Simulation summary

Compound & Case & Theory & Remark & NQCC C_Q for ¹⁷O [MHz] & Quadrupole asymmetry parameter η \\
\hline
InGaZnO4 in the amorphous phase & O atom (bonded to 1 In, 1 Ga and 2 Zn; 3.09 Å from the defect) at interstitial H (charge -1; as H on metal; nearest metals Zn at 1.6 Å, Zn at 1.8 Å, Ga at 2.6 Å, Zn at 2.7 Å and In at 3.2 Å) & DFT-r2SCAN & such values missed their lab check; a learned potential made the glass; usually not the lowest form at this charge; the sign means little, as η is near 1 & -1.90 & 0.98 \\